DFT results

Task: estimate the r2SCAN result for an In atom (bonded to 6 O; 3.88 Å from the defect) at interstitial H (charge -1; as a hydroxyl; nearest metals Zn at 2.5 Å, Zn at 2.6 Å, Ga at 2.7 Å, In at 2.8 Å and Ga at 3.0 Å) in amorphous In-Ga-Zn oxide (In:Ga:Zn = 2:1:1) (remark: not checked against measurements; a learned potential made the glass; the structure isn't a minimum in HSE06; metals trap two of the electrons, and in HSE06 such forms are almost never as stable as charge +1; includes a lasting rearrangement of the glass; without the cell's charged background, about 0.2 eV higher per unit of positive charge; with the core hole its sign may differ).
Answer: initial-state ΔBE(In 1s) vs. the In mean in the defect-free film 0.40 eV and ΔE_B(In 1s, initial state) with respect to the same site in the defect-free cell -0.10 eV

Task: estimate the r2SCAN result for an In atom (bonded to 5 O; 3.87 Å from the defect) (the higher in shift of 2 such) at an O vacancy (charge 0; the missing O was bonded to 1 In and 2 Ga; nearest metals Ga at 1.4 Å, In at 1.9 Å, Ga at 2.0 Å, In at 3.5 Å and In at 3.6 Å) in non-crystalline In–Ga–Zn oxide with [In]:[Ga]:[Zn] = 4:1:1 (remark: not checked against measurements; a learned potential made the glass; with the core hole its sign may differ).
Answer: initial-state ΔBE(In 1s) vs. the In mean in the defect-free film 0.43 eV and ΔE_B(In 1s, initial state) with respect to the same site in the defect-free cell 0.26 eV

Task: estimate the r2SCAN result for an In atom (bonded to 6 O; 2.76 Å from the defect) at interstitial H (charge -1; as a hydroxyl; nearest metals Ga at 2.3 Å, In at 2.5 Å, In at 2.5 Å, In at 2.8 Å and Ga at 2.9 Å) in non-crystalline In–Ga–Zn oxide with [In]:[Ga]:[Zn] = 3:1:1 (remark: not checked against measurements; a learned potential made the glass; it may ionize in a larger cell; metals trap two of the electrons, and in HSE06 such forms are almost never as stable as charge +1; includes a lasting rearrangement of the glass; without the cell's charged background, about 0.2 eV higher per unit of positive charge; with the core hole its sign may differ).
Answer: initial-state ΔBE(In 1s) vs. the In mean in the defect-free film -0.23 eV and ΔE_B(In 1s, initial state) with respect to the same site in the defect-free cell -0.10 eV

Q: What does r2SCAN give for an In atom (with a share of the trapped electrons; neighbours O at 2.13, 2.15, 2.19, 2.22 and 2.46 Å; nearest metal Ga at 2.62 Å; 3.14 Å from the defect) at interstitial H (charge -1; as a hydroxyl; nearest metals Ga at 2.4 Å, Zn at 2.5 Å, In at 2.5 Å, Zn at 3.0 Å and In at 3.0 Å) in low-density a-InGaZnO4 (ρ = 4.75 g/cm³) (remark: not checked against measurements; a learned potential made the glass; it may ionize in a larger cell; metals trap two of the electrons, and in HSE06 such forms are almost never as stable as charge +1; without the cell's charged background, about 0.2 eV higher per unit of positive charge; with the core hole its sign may differ)?
A: The initial-state ΔBE(In 1s) vs. the In mean in the defect-free film is -0.33 eV and the ΔE_B(In 1s, initial state) with respect to the same site in the defect-free cell is -0.45 eV.

Task: estimate the r2SCAN result for an In atom (bonded to 6 O; to 5 O without the defect; 3.72 Å from the defect) at interstitial H (charge -1; as H on metal; nearest metals Ga at 1.6 Å, In at 2.7 Å, Zn at 2.8 Å, In at 3.1 Å and Ga at 3.5 Å) in non-crystalline In–Ga–Zn oxide with [In]:[Ga]:[Zn] = 2:2:1 (remark: not checked against measurements; a learned potential made the glass; usually not the lowest form at this charge; includes a lasting rearrangement of the glass; without the cell's charged background, about 0.2 eV higher per unit of positive charge; with the core hole its sign may differ).
Answer: initial-state ΔBE(In 1s) vs. the In mean in the defect-free film 0.21 eV and ΔE_B(In 1s, initial state) with respect to the same site in the defect-free cell -0.50 eV

Task: estimate the r2SCAN result for an In atom (bonded to 5 O; 3.22 Å from the defect) at an O vacancy (charge 0; the missing O was bonded to 2 In and 1 Ga; nearest metals Ga at 1.8 Å, In at 2.1 Å, In at 2.6 Å, In at 3.1 Å and In at 3.2 Å) in amorphous In-Ga-Zn oxide (In:Ga:Zn = 10:1:1) (remark: not checked against measurements; a learned potential made the glass; it may ionize in a larger cell; with the core hole its sign may differ).
Answer: initial-state ΔBE(In 1s) vs. the In mean in the defect-free film 0.15 eV and ΔE_B(In 1s, initial state) with respect to the same site in the defect-free cell 0.05 eV

Task: estimate the r2SCAN result for an In atom (bonded to 4 O and 1 H; to 5 O without the defect; 2.07 Å from the defect) at an O vacancy holding one H (charge +1; as H on metal; the missing O was bonded to 1 In, 1 Ga and 1 Zn; nearest metals Zn at 1.8 Å, In at 2.2 Å, Ga at 2.7 Å, Zn at 3.3 Å and Zn at 3.7 Å) in amorphous In-Ga-Zn oxide (In:Ga:Zn = 1:3:2) (remark: not checked against measurements; a learned potential made the glass; without the cell's charged background, about 0.2 eV higher per unit of positive charge; with the core hole its sign may differ).
Answer: initial-state ΔBE(In 1s) vs. the In mean in the defect-free film 0.66 eV and ΔE_B(In 1s, initial state) with respect to the same site in the defect-free cell 0.32 eV

Task: estimate the r2SCAN result for an In atom (bonded to 6 O; 2.68 Å from the defect) at interstitial H (charge +1; as a hydroxyl; nearest metals In at 2.5 Å, In at 2.6 Å, In at 2.7 Å, In at 2.7 Å and In at 3.0 Å) in non-crystalline In–Ga–Zn oxide with [In]:[Ga]:[Zn] = 5:1:3 (remark: not checked against measurements; a learned potential made the glass; without the cell's charged background, about 0.2 eV higher per unit of positive charge; with the core hole its sign may differ).
Answer: initial-state ΔBE(In 1s) vs. the In mean in the defect-free film 0.42 eV and ΔE_B(In 1s, initial state) with respect to the same site in the defect-free cell 0.28 eV

Task: estimate the r2SCAN result for an In atom (bonded to 4 O and 2 H; to 5 O without the defect; 1.86 Å from the defect) at an O vacancy holding two H (charge 0; as two H on metals; the missing O was bonded to 3 In; nearest metals In at 2.0 Å, In at 2.2 Å, In at 2.3 Å, Ga at 3.0 Å and Zn at 3.1 Å) in amorphous In-Ga-Zn oxide (In:Ga:Zn = 4:2:3) (remark: not checked against measurements; a learned potential made the glass; with the core hole its sign may differ).
Answer: initial-state ΔBE(In 1s) vs. the In mean in the defect-free film -0.02 eV and ΔE_B(In 1s, initial state) with respect to the same site in the defect-free cell 0.30 eV

Q: What does r2SCAN give for an In atom (bonded to 5 O; to 6 O without the defect; 2.85 Å from the defect) at an O vacancy holding two H (charge +2; as one H on metal and a hydroxyl; the missing O was bonded to 4 In; nearest metals In at 2.1 Å, In at 2.5 Å, In at 2.8 Å, In at 2.9 Å and In at 3.5 Å) in In2O3 with an amorphous structure (remark: not checked against measurements; a learned potential made the glass; without the cell's charged background, about 0.2 eV higher per unit of positive charge; with the core hole its sign may differ)?
A: The initial-state ΔBE(In 1s) vs. the In mean in the defect-free film is -0.13 eV and the ΔE_B(In 1s, initial state) with respect to the same site in the defect-free cell is -0.04 eV.

Task: estimate the r2SCAN result for an In atom (bonded to 5 O; 3.97 Å from the defect) at an O vacancy holding one H (charge -1; as H on metal; the missing O was bonded to 3 In and 1 Ga; nearest metals Ga at 1.6 Å, In at 1.7 Å, In at 2.3 Å, In at 2.5 Å and Ga at 3.7 Å) in non-crystalline In–Ga–Zn oxide with [In]:[Ga]:[Zn] = 3:2:1 (remark: not checked against measurements; a learned potential made the glass; it may ionize in a larger cell; metals trap two of the electrons, and in HSE06 such forms are almost never as stable as charge +1; without the cell's charged background, about 0.2 eV higher per unit of positive charge; with the core hole its sign may differ).
Answer: initial-state ΔBE(In 1s) vs. the In mean in the defect-free film -0.16 eV and ΔE_B(In 1s, initial state) with respect to the same site in the defect-free cell -0.27 eV

Q: What does r2SCAN give for an In atom (bonded to 6 O; to 5 O without the defect; 3.88 Å from the defect) at an O vacancy (charge 0; the missing O was bonded to 1 In, 1 Ga and 2 Zn; nearest metals Ga at 1.7 Å, In at 1.9 Å, Zn at 2.0 Å, Zn at 2.6 Å and Ga at 2.8 Å) in non-crystalline In–Ga–Zn oxide with [In]:[Ga]:[Zn] = 2:1:3 (remark: not checked against measurements; a learned potential made the glass; it may ionize in a larger cell; with the core hole its sign may differ)?
A: The initial-state ΔBE(In 1s) vs. the In mean in the defect-free film is -0.44 eV and the ΔE_B(In 1s, initial state) with respect to the same site in the defect-free cell is -0.23 eV.

Q: What does r2SCAN give for an In atom (neighbours O at 2.02, 2.07, 2.08, 2.22 and 2.33 Å; nearest metal Zn at 2.99 Å; 2.72 Å from the defect) at interstitial H (charge +1; as a hydroxyl; nearest metals In at 2.6 Å, In at 2.7 Å, In at 2.7 Å, Zn at 2.9 Å and Ga at 3.0 Å) in non-crystalline In–Ga–Zn oxide with [In]:[Ga]:[Zn] = 3:1:2 (remark: not checked against measurements; a learned potential made the glass; the structure isn't a minimum in HSE06; without the cell's charged background, about 0.2 eV higher per unit of positive charge; with the core hole its sign may differ)?
A: The initial-state ΔBE(In 1s) vs. the In mean in the defect-free film is 0.04 eV and the ΔE_B(In 1s, initial state) with respect to the same site in the defect-free cell is -0.13 eV.

Q: What does r2SCAN give for an In atom (with a share of the trapped electrons; neighbours O at 2.14, 2.27, 2.31 and 2.50 Å; nearest metal In at 2.93 Å; 2.01 Å from the defect) at an O vacancy (charge 0; the missing O was bonded to 2 In and 1 Ga; nearest metals In at 2.0 Å, In at 2.4 Å, Ga at 2.6 Å, Zn at 3.1 Å and In at 3.8 Å) in non-crystalline In–Ga–Zn oxide with [In]:[Ga]:[Zn] = 1:1:2 (remark: not checked against measurements; a learned potential made the glass; with the core hole its sign may differ)?
A: The initial-state ΔBE(In 1s) vs. the In mean in the defect-free film is 0.31 eV and the ΔE_B(In 1s, initial state) with respect to the same site in the defect-free cell is 0.47 eV.

Task: estimate the r2SCAN result for an In atom (bonded to 5 O; 3.55 Å from the defect) at an O vacancy holding two H (charge 0; as two H on metals; the missing O was bonded to 1 In, 1 Ga and 1 Zn; nearest metals Zn at 1.9 Å, Ga at 1.9 Å, In at 2.3 Å, Zn at 3.4 Å and Zn at 3.5 Å) in non-crystalline In–Ga–Zn oxide with [In]:[Ga]:[Zn] = 5:1:6 (remark: not checked against measurements; a learned potential made the glass; with the core hole its sign may differ).
Answer: initial-state ΔBE(In 1s) vs. the In mean in the defect-free film 0.36 eV and ΔE_B(In 1s, initial state) with respect to the same site in the defect-free cell 0.01 eV

Q: What does r2SCAN give for an In atom (bonded to 4 O; to 5 O without the defect; 3.72 Å from the defect) at interstitial H (charge -1; as H on metal; nearest metals Ga at 1.7 Å, Ga at 1.8 Å, In at 2.7 Å, Zn at 3.0 Å and Ga at 3.3 Å) in non-crystalline In–Ga–Zn oxide with [In]:[Ga]:[Zn] = 2:1:2 (remark: not checked against measurements; a learned potential made the glass; usually not the lowest form at this charge; without the cell's charged background, about 0.2 eV higher per unit of positive charge; with the core hole its sign may differ)?
A: The initial-state ΔBE(In 1s) vs. the In mean in the defect-free film is 0.04 eV and the ΔE_B(In 1s, initial state) with respect to the same site in the defect-free cell is -0.23 eV.